formula	symmetry	theory	theoretical band gap [eV]
Y4Bi3Sb	P2/c	DFT-HSE06	0.00
CaAsP2	P-1	GW (G₀W₀@HSE06)	0.56
NaBa3MoO6	C2/c	DFT-HSE06	1.51
WSF4	Pca21	r²SCAN+U+rVV10	3.38
Rb2PaI2Cl4	I4/mmm	DFT-HSE06	3.35
barium cuprate (BaCuO2)	Cmcm	DFT-HSE06	3.05
K4Au2BiAs	Amm2	DFT-HSE06	1.52
Pd4Pt5Ag2	C2/m	DFT-r2SCAN	0.00